According to r²SCAN-D4//ωB97X-D3(BJ), the gas-phase dissociation AlCl2(NEt2) → AlCl2 + NEt2 (remark: not checked against measurements) has a BDE at 0 K of 3.64 eV.
At the r²SCAN ΔSCF on r²SCAN+rVV10 geometries level, an O atom (bonded to C and Si, and to Ga of the surface) of intact adsorbed Si(OEt)4 on amorphous InGaZnO4 surface with OH at an areal density of 6.9 nm⁻² (coverage 0.86 per nm²) (remark: its lab check passed, but had no case like this; one small patch, and a learned potential made the glass; the surface is metastable, as it has a lower form; partly dissociated, with a bond stretched by over 18%; a bond of the surface opens) shows a binding energy E_b of the oxygen 1s level with respect to the vacuum level of the surface without adsorbates (calibrated to one measured line) of 536.53 eV, an O 1s CLS relative to the substrate component of 1.98 eV, an initial-state component of the O 1s binding energy shift with respect to the substrate line of 0.82 eV and a core-hole screening contribution to the O 1s BE shift relative to the substrate signal of 1.16 eV.
According to LAK on r²SCAN geometries, a Ga atom (neighbours O at 1.84, 1.86, 1.88 and 1.88 Å; nearest metal Ga at 3.08 Å; 4.24 Å from the defect) at an O vacancy (charge +1; the missing O was bonded to 3 Ga and 1 Zn; nearest metals Ga at 1.7 Å, Ga at 2.1 Å, Ga at 2.1 Å, Zn at 2.7 Å and Ga at 3.5 Å) in amorphous gallium zinc oxide with an atomic Ga:Zn ratio of 5:1 (remark: not checked against measurements; a learned potential made the glass; the isotropic part lacks core polarization; this form is never the stable one in HSE06) has an isotropic hyperfine coupling a_iso of gallium-69 of 64.5 MHz, a gallium-69 principal hyperfine value of least magnitude of 61.4 MHz, a ⁶⁹Ga hyperfine principal value (intermediate in magnitude) of 61.6 MHz and a largest-magnitude principal value of the ⁶⁹Ga hyperfine tensor of 70.5 MHz.
According to r2SCAN, slip by 1/2[1-10] on (111) in CoSi2 (Fm-3m) (between atomic planes 1.52 Å apart, under 3% tensile strain along the plane's normal, counting the work against that constant stress) has a magnitude of the slip vector of 3.759 Å.